* Co at the Σ9 (221)[1-10] symmetric tilt grain boundary in fcc Ir, substituting for Ir, 4.51 solute atoms per nm²: PBEsol + Landauer transport (remark: the same calculation in r2SCAN missed its lab check on pure metals' clean boundaries; the functionals differ widely on the added resistance; what a magnetic solute adds depends strongly on the functional; may not be converged) specific resistance added to the clean boundary's 0.131 fΩ m², specific resistance 0.741 fΩ m², mean electron reflection probability 59.4 %, Landauer conductance per area 0.8019 ×10¹⁵ S/m²